We ran r2SCAN on Re substituting for Mo at the Σ5 (310)[001] symmetric tilt grain boundary in bcc Mo (one Re atom per 0.31 nm² of boundary, pulled along its normal at 0 K with the lateral lattice held, 52-site bicrystal 5.2 Å across at its narrowest with boundaries 13 Å apart, strain counted from the clean bicrystal's length) and found that its distance between the Mo-Mo neighbours that the load stretches most (at 0% strain) is 2.65 Å and its largest void radius at 0% strain (measured to the nearest nucleus) is 2.2 Å.